tetragonal Al2PN (#115) was studied in DFT-HSE06 (remark: doubtful: it includes the strain energy of another functional's geometry), where its ΔE_mix vs. F-43m AlP and F-43m AlN equals 312.7 meV atom⁻¹.
Within DFT-HSE06, cubic Al4PN3 (#215) (remark: doubtful: it includes the strain energy of another functional's geometry) is found to have a ΔE_mix vs. F-43m AlP and F-43m AlN of 299.4 meV atom⁻¹.